Simulation summary

| Crystal | Symmetry | Functional | Remark | Alloy formation enthalpy from the Cmc21 parent compounds SrCaMgP₂ and SrCaCdP₂ [meV/atom] |
|---|---|---|---|---|
| Sr2Ca2MgCdP4 | Cm | r²SCAN+rVV10 | doubtful: it includes the strain energy of another functional's geometry | 0.078 |